1. Al₂O₃ on (0001) 4H-SiC, O atom (bonded to 3 Al at 1.90 to 1.93 Å; 2.5 Å from the defect's centre; 2.1 Å into the amorphous Al2O3 from the interface at the C face (000-1) of 4H-SiC) at an O vacancy (charge 0; 2.1 Å into the amorphous Al2O3 from the interface at the C face (000-1) of 4H-SiC) in a stack: PBEsol ΔSCF on HSE06 geometries (remark: atoms' shifts narrowly missed their lab check; one small model of the interface) O 1s chemical shift relative to the same atom in the absence of the defect -0.11 eV, initial-state term of ΔE_B(O 1s) relative to the same atom in the defect-free model 0.14 eV, O 1s ΔBE, final-state part (with defect minus without, same atom) -0.25 eV
2. amorphous In-Ga-Zn oxide (In:Ga:Zn = 10:1:1), O atom (neighbours In at 2.08 Å (which has 5 O), In at 2.09 Å (5 O), In at 2.19 Å (5 O), In at 2.39 Å (6 O)), defect-free, quenched sample 5: r²SCAN ΔSCF (remark: not checked against measurements; a learned potential made the glass) XPS chemical shift ΔE_b of the O 1s level relative to its mean in the defect-free film 0.63 eV
3. surface-hydroxylated (0001) α-Al₂O₃ (areal density of bridging OH = 15.3 nm⁻²), O atom (bonded to W; accepting an H bond from O) of intact adsorbed WOCl4, areal coverage of 0.73 per square nanometer: HSE06 ΔSCF on r²SCAN+rVV10 geometries (remark: not checked against measurements; a bond of the surface opens; less sure, as electrons probably drifted into a level that the hole pulls down) ΔBE(O 1s) vs. O bonded to W in WOCl₄(g) -3.15 eV
4. am-Ta₂O₅ with a surface OH concentration of 4.7 per nm², O atom (bonded to H and C, and to Ta of the surface) of intact adsorbed EtOH, areal coverage of 0.79 per square nanometer: PBEsol ΔSCF on r²SCAN+rVV10 geometries (remark: not checked against measurements; one small patch, and a learned potential made the glass; the surface is metastable, as it has a lower form) O 1s BE shift relative to O bonded to H and C in gaseous ethyl alcohol -0.44 eV
5. amorphous gallium-zinc oxide (5:1 Ga:Zn), O atom (neighbours Ga at 1.94 Å (which has 4 O), Ga at 1.97 Å (5 O), Ga at 2.07 Å (5 O); 2.23 Å from the defect) at an O vacancy holding one H (charge +1; as H on metal; the missing O was bonded to 3 Ga; nearest metals Ga at 1.8 Å, Ga at 1.8 Å, Ga at 2.0 Å, Zn at 2.9 Å and Ga at 3.0 Å): HSE06 ΔSCF on r²SCAN geometries (remark: not checked against measurements; a learned potential made the glass; without the cell's charged background, about 0.2 eV higher per unit of positive charge) XPS chemical shift ΔE_b of the O 1s level relative to its mean in the defect-free film -0.15 eV
6. o-Hf₀.₅Zr₀.₅O₂(100)/a-SiO₂ heterostructure, O atom (bonded to 2 Hf at 2.14 to 2.30 Å and 2 Zr at 2.21 to 2.33 Å; 4.6 Å from the defect's centre; 2.3 Å into the orthorhombic Hf0.5Zr0.5O2 from the interface) at an O vacancy (charge 0; 1.9 Å into the amorphous SiO2 from the interface) in a stack: HSE06 ΔSCF (remark: atoms' shifts narrowly missed their lab check; one small model of the interface; the alloy is an ordered stand-in) ΔE_B(O 1s) relative to the mean defect-free o-Hf₀.₅Zr₀.₅O₂ line 0.10 eV
7. monoclinic HfO₂ (No. 14), Lu-W pair (LuHf–WHf), charge +1, atom: O with 1 W at 1.86 Å, 1 Hf at 2.19 Å and 1 Lu at 2.35 Å, 1.9 Å from the defect: PBEsol ΔSCF on r²SCAN geometries (remark: such values missed their lab check) O 1s XPS chemical shift vs. the equivalent site in the defect-free crystal 0.80 eV, O 1s core-level shift with respect to the site-averaged pristine bulk value 0.56 eV
8. TiN(001)–amorphous Ta₂O₅–TiN(001) junction with O added at an areal density of 5.2 nm⁻², O atom (bonded to 1 Al at 1.79 Å and 1 Ta at 1.87 Å with an angle of 144°; bonded to the added Al; 2.0 Å into the amorphous Ta2O5 from the electrode's outer plane) at Al on Ti's site (0.3 Å outside the electrode's outer plane) in a stack: LAK ΔSCF on r²SCAN geometries (remark: atoms' shifts narrowly missed their lab check; one small model of the interface) O 1s chemical shift relative to the same atom in the absence of the defect 0.17 eV
9. Al₂O₃/GaN(0001) interface, O atom (bonded to 1 H at 0.98 Å, 2 Al at 1.97 to 2.08 Å and 1 Ga at 1.98 Å; bonded to the added H; 0.8 Å into the amorphous Al2O3 from the interface at the Ga face (0001) of GaN) at an O vacancy with added 2 H (charge +2; 0.9 Å into the amorphous Al2O3 from the interface at the Ga face (0001) of GaN) in a stack: HSE06 ΔSCF (remark: atoms' shifts narrowly missed their lab check; one small model of the interface; the glass has partly ordered) ΔBE(O 1s) vs. the interior mean of defect-free amorphous Al₂O₃ 2.48 eV
10. amorphous SiO2 on amorphous InGaZnO4 (model 2), O atom (bonded to 1 Ga at 1.93 Å, 1 Zn at 2.07 Å and 2 In at 2.14 to 2.31 Å; 3.2 Å from the defect's centre; 3.2 Å into the amorphous InGaZnO4 from the interface) at an O vacancy with added Cl (charge +1; 6.4 Å into the amorphous InGaZnO4 from the interface) in a stack: r²SCAN ΔSCF on HSE06 geometries (remark: atoms' shifts narrowly missed their lab check; one small model of the interface; includes a wider rearrangement of the stack) O 1s chemical shift relative to the same atom in the absence of the defect 1.12 eV
11. bare MgO (100) substrate, O atom (bonded to C, and to 4 Mg of the surface) of intact adsorbed Mo(CO)6, areal coverage of 0.71 per square nanometer: r²SCAN ΔSCF on r²SCAN+rVV10 geometries (remark: not checked against measurements; a bond of the surface opens) shift in O 1s binding energy from O bonded to C in gaseous hexacarbonylmolybdenum -3.71 eV, initial-state part of the O 1s shift (relative to O bonded to C in gaseous hexacarbonylmolybdenum) -2.65 eV, final-state (screening) part of the O 1s shift (relative to O bonded to C in gaseous hexacarbonylmolybdenum) -1.06 eV
12. In-Ga-Zn oxide (amorphous, 4:1:1 metal atomic ratio), hydroxyl's O at interstitial H (charge +1): HSE06 ΔSCF on r²SCAN geometries (remark: a learned potential made the glass; without the cell's charged background, about 0.2 eV higher per unit of positive charge; some sites aren't minima in HSE06; some sites include a lasting rearrangement of the glass) mean O 1s core-level binding-energy shift over 30 sites (relative to the O mean in the defect-free film) 1.57 eV, lowest of 30 site-resolved oxygen 1s binding-energy shifts, with the oxygen mean in the defect-free film taken as zero 0.79 eV, maximum ΔE_B(O 1s) over 30 sites, referenced to the mean for O in the defect-free film 2.39 eV, ΔE_B(O 1s) relative to the O average in the defect-free film (mean of the 4 sites coordinated to 2 In) 1.06 eV, site-averaged oxygen 1s core-electron binding energy shift (ΔCEBE) for the 4 sites bonded to 2 indium and 1 gallium atoms, relative to the oxygen mean in the defect-free film 1.65 eV, site-averaged oxygen 1s core-electron binding energy shift (ΔCEBE) for the 6 sites bonded to 2 indium and 1 zinc atoms, relative to the oxygen mean in the defect-free film 1.62 eV
13. a-Al₂O₃-coated a-InGaZn₄O₇, O atom (bonded to 3 Al at 1.76 to 1.80 Å; 1.9 Å into the amorphous Al2O3 from the interface) in a stack: PBEsol ΔSCF on HSE06 geometries (remark: atoms' shifts narrowly missed their lab check; one small model of the interface) ΔBE(O 1s) vs. the amorphous Al₂O₃ interior mean 0.77 eV, O 1s BE shift due to initial-state effects, relative to the average BE inside the a-Al₂O₃ layer 0.60 eV, final-state term of ΔE_B(O 1s) relative to the mean line inside the a-Al₂O₃ 0.17 eV
14. amorphous In-Ga oxide (In:Ga = 1:2), O atom (neighbours Ga at 1.90 Å (which has 5 O), Ga at 1.91 Å (5 O), In at 2.15 Å (5 O)), defect-free, quenched sample 5: LAK ΔSCF on r²SCAN geometries (remark: not checked against measurements; a learned potential made the glass) XPS chemical shift ΔE_b of the O 1s level relative to its mean in the defect-free film -0.67 eV
15. InGaZnO₄ (amorphous, low density, 4.75 g/cm³), O atom (neighbours Ga at 1.88 Å (which has 4 O), In at 2.10 Å (5 O), In at 2.14 Å (5 O); 3.61 Å from the defect) at an O vacancy holding one H (charge -1; as H on metal; the missing O was bonded to 2 In, 1 Ga and 1 Zn; nearest metals In at 1.7 Å, Ga at 2.0 Å, In at 2.4 Å, Zn at 2.7 Å and Zn at 3.4 Å): HSE06 ΔSCF on r²SCAN geometries (remark: not checked against measurements; a learned potential made the glass; it may ionize in a larger cell; metals trap two of the electrons, and in HSE06 such forms are almost never as stable as charge +1; without the cell's charged background, about 0.2 eV higher per unit of positive charge) XPS chemical shift ΔE_b of the O 1s level relative to its mean in the defect-free film -0.35 eV
16. amorphous-Al₂O₃/β-Ga₂O₃(2̄01) stack, O atom (bonded to 1 H at 0.99 Å and 2 Al at 1.79 to 1.83 Å; bonded to the added H; 3.7 Å into the amorphous Al2O3 from the interface) at interstitial H (charge +1; 4.5 Å into the amorphous Al2O3 from the interface) in a stack: PBEsol ΔSCF on HSE06 geometries (remark: atoms' shifts narrowly missed their lab check; one small model of the interface; the glass has partly ordered; includes a wider rearrangement of the stack; includes this model's interface dipole) ΔE_B(O 1s) relative to the mean line in defect-free β-Ga₂O₃ 1.77 eV, initial-state part of the O 1s shift (relative to the mean line inside the β-Ga2O3 without the defect) 0.41 eV, final-state (screening) part of the O 1s shift (relative to the mean line inside the β-Ga2O3 without the defect) 1.36 eV